Crystal; Case; Method; Remark; Result
amorphous InGaZnO_x (In/Ga/Zn molar ratio 3/1/1); "In atom (neighbours O at 2.02, 2.05, 2.07 and 2.16 Å; nearest metal Zn at 2.84 Å; 2.59 Å from the defect) at an O vacancy (charge +2; the missing O was bonded to 3 In and 1 Zn; nearest metals In at 2.5 Å, In at 2.6 Å, Zn at 2.7 Å, In at 2.9 Å and In at 3.4 Å)"; LAK ΔSCF on r²SCAN geometries; "not checked against measurements; a learned potential made the glass; without the cell's charged background, about 0.2 eV higher per unit of positive charge"; In 3d binding energy relative to the average for indium in the defect-free film 0.50 eV
bare Al(111); "surface Al atom (bonded to H and 9 Al; 0.2 Å above the adsorbate-free surface's top heavy atom) beside the adsorbed product of the step N2H4 → NHNH2* + H* (N2H4 dissociates at a bond to H), coverage 0.91 per nm²"; r²SCAN ΔSCF on r²SCAN+rVV10 geometries; "its lab check passed, but had no case like this; the product may have lower forms"; "Al 2p3/2 core-level binding energy (CLBE, Fermi-level reference, aligned to one measured peak) 72.62 eV; Al 2p3/2 relative binding energy (substrate line set to zero) -0.03 eV; initial-state contribution to the Al 2p3/2 core-level shift relative to the substrate peak -0.14 eV; final-state (screening) contribution to the Al 2p3/2 binding energy shift from the substrate line 0.11 eV"
amorphous gallium zinc oxide with an atomic Ga:Zn ratio of 1:1; "O atom (of a hydroxyl; neighbours Ga at 1.83 Å (which has 4 O), Zn at 1.95 Å (4 O); H at 0.996 Å; 1.0 Å from the defect) at interstitial H (charge -1; as a hydroxyl; nearest metals Ga at 2.4 Å, Zn at 2.5 Å, Zn at 2.5 Å, Ga at 2.8 Å and Ga at 3.0 Å)"; HSE06 ΔSCF on r²SCAN geometries; "a learned potential made the glass; metals trap two of the electrons; without the cell's charged background, about 0.2 eV higher per unit of positive charge"; O 1s binding energy relative to the average for oxygen in the defect-free film 0.97 eV
amorphous InGaZnO_x (In/Ga/Zn molar ratio 1/1/2); Zn atom (bonded to 5 O at 2.01 to 2.28 Å), pristine, quenched model 8; LAK on r²SCAN geometries; "such values missed their lab check; a learned potential made the glass"; ⁶⁷Zn quadrupolar coupling constant C_Q 8.4 MHz